* ZrAuIn (space group P63mc), (11-20) surface, 11.4 Å film: GGA-PBEsol WF 4.55 eV
* PdAu2In3Sn (space group #2): r²SCAN N(E) within ~0.4 eV of EF 0.334 states/eV per atom